DFT results

According to PBE, gray tin (Sn) has a ΔE with respect to the β-tin structure of -38.22 meV per atom.